Simulation summary

| compound | case | functional | remark | result |
|---|---|---|---|---|
| hydroxylated monoclinic HfO2(-111), with 2.3 terminal OH and 2.3 bridging OH per nm² | Si atom (in C2H6ClSi; bonded to 2 C and Cl, and to O of the surface) of reacted SiMe2Cl2 (split into C2H6ClSi (on Hf and O) and Cl (on Hf)), coverage 0.76 per nm² | r²SCAN ΔSCF on r²SCAN+rVV10 geometries | not checked against measurements; other products may be lower | core-level Si 2p3/2 binding-energy shift (relative to Si bonded to 2 C and 2 Cl in gaseous SiMe2Cl2) -1.43 eV; initial-state part of the Si 2p3/2 shift (relative to Si bonded to 2 C and 2 Cl in gaseous SiMe2Cl2) -0.43 eV; final-state (screening) part of the Si 2p3/2 shift (relative to Si bonded to 2 C and 2 Cl in gaseous SiMe2Cl2) -1.00 eV |
| bare Cu(111) slab | Si atom (bonded to 3 F, and to Cu of the surface) of intact adsorbed SiF3, coverage = 1.14/nm2 | r²SCAN ΔSCF on r²SCAN+rVV10 geometries | not checked against measurements | E$_{B}$(Si 2p3/2) + Φ(adsorbate-free surface) − E$_{B}$(Si 2p3/2 of Si bonded to 4 H in gas-phase SiH$_{4}$) -0.52 eV; initial-state Si 2p3/2 binding energy shift (vs. Si bound to 4 H in gaseous SiH$_{4}$, work function of the adsorbate-free surface added) 2.20 eV; final-state (FS) term of the Si 2p3/2 CLS (ref. Si bound to 4 H in SiH$_{4}$ gas, adsorbate-free surface WF added) -2.72 eV |